Computed values

bilayer with HgI2 on top of GaS
functional: r2SCAN+rVV10 with HSE06 band edges
remark: this method failed a lab check: barrier for holes
VBO (bottom layer relative to the top layer): -0.336 eV

bilayer with SiH on top of MoS2
functional: r2SCAN+rVV10 with HSE06 band edges
remark: this method failed a lab check: barrier for holes
VBO (bottom layer relative to the top layer): -0.702 eV

bilayer with ZrSeS on top of MoSe2
functional: r2SCAN+rVV10 with HSE06 band edges
remark: this method failed a lab check: barrier for holes
VBO (bottom layer relative to the top layer): 0.597 eV

bilayer with PdS2 on top of ZrS2
functional: r2SCAN+rVV10 with HSE06 band edges
remark: this method failed a lab check: barrier for holes
VBO (bottom layer relative to the top layer): -0.715 eV

bilayer with BiITe on top of BiI3
functional: r2SCAN+rVV10 with HSE06 band edges
remark: this method failed a lab check: barrier for holes
VBO (bottom layer relative to the top layer): -1.019 eV

bilayer with MoSe2 on top of In2Se3-oct
functional: r2SCAN+rVV10 with HSE06 band edges
remark: this method failed a lab check: barrier for holes
VBO (bottom layer relative to the top layer): -1.115 eV

bilayer with SnS on top of PbFI
functional: r2SCAN+rVV10 with HSE06 band edges
remark: this method failed a lab check: barrier for holes
VBO (bottom layer relative to the top layer): -1.910 eV

bilayer with MoSi2N4 on top of WSTe
functional: r2SCAN+rVV10 with HSE06 band edges
remark: this method failed a lab check: barrier for holes
VBO (bottom layer relative to the top layer): 1.425 eV

bilayer with PtSeS on top of WSi2N4
functional: r2SCAN+rVV10 with HSE06 band edges
remark: this method failed a lab check: barrier for holes
VBO (bottom layer relative to the top layer): 1.018 eV

bilayer with HfSe3 on top of phosphorene
functional: r2SCAN+rVV10 with HSE06 band edges
remark: this method failed a lab check: barrier for holes
VBO (bottom layer relative to the top layer): 0.324 eV

bilayer with PdS2 on top of PtS2
functional: r2SCAN+rVV10 with HSE06 band edges
remark: this method failed a lab check: barrier for holes
VBO (bottom layer relative to the top layer): -0.603 eV

bilayer with WSTe on top of PtSe2
functional: r2SCAN+rVV10 with HSE06 band edges
remark: this method failed a lab check: barrier for holes
VBO (bottom layer relative to the top layer): -1.043 eV